Computed values

crystal & symmetry & theory & remark & K_0 [GPa] & lab value \\
\hline
ZrPtCoAl & F-43m & PET-OMat-S (machine-learned potential) & not the ground state & 154 & - \\
Ni10SnSb & C2/m & PET-OMat-S (machine-learned potential) & - & 179 & - \\
Pt2Zn2Ga & P-3m1 & GGA-PBEsol & - & 152 & - \\
HgCdSSe & P6_3mc & GGA-PBEsol & - & 55 & - \\
CsLi2Sb & Pmmn & GGA-PBEsol & - & 17 & - \\
Mg4SiGe & R-3m & PET-OMAD-S (machine-learned potential) & - & 51 & - \\
CaAlSi & Imma & GGA-PBEsol & - & 68 & - \\
MgGa2Se4 & I-4 & HSE & - & 39 & - \\
Ca3Zn3BiSb2H3 & R3 & PET-MAD-S 1.6+D3(BJ) (machine-learned potential) & - & 49 & - \\
AuSnAs & P3m1 & GGA-PBEsol & - & 82 & - \\
Au2AgSn & P4/mmm & GGA-PBEsol & - & 116 & - \\
Y2ScGaN4 & R3m & PET-OMAD-S (machine-learned potential) & - & 179 & - \\
NaLiAgSb & F-43m & PET-MAD-S 1.6 (machine-learned potential) & - & 40 & - \\
RbZnAlBr6 & P312 & GGA-PBEsol & - & 17 & - \\
ScHfV2P2 & I4mm & GGA-PBEsol & - & 174 & - \\
MgY2SnN4 & I-42m & HSE12s & - & 123 & - \\
AuPbAs & P3m1 & HSE & - & 61 & - \\
LiYTe2 & P3m1 & GGA-PBEsol & - & 31 & - \\
B2 CoAl & Pm-3m & r²SCAN & - & 200 & bulk modulus = 162 GPa (CsCl type) \\
Hf2ZnN & Cmcm & GGA-PBEsol & - & 165 & - \\
BaSr3I4Br4 & Pm & GGA-PBEsol & - & 31 & - \\
Fe3InAl2 & P4/mmm & PET-OMat-S (machine-learned potential) & - & 108 & - \\
TaPdCu4 & F-43m & PET-OMat-S (machine-learned potential) & - & 171 & - \\
cubic AlN & F-43m & GGA-PBEsol & - & 202 & AlN (wurtzite, P63mc): bulk modulus = 202 GPa \\